Calculated properties

Crystal	Symmetry	Functional	Bulk modulus K [GPa]
ordered CuI0.5Br0.5	P-4m2, tetragonal	PBEsol	51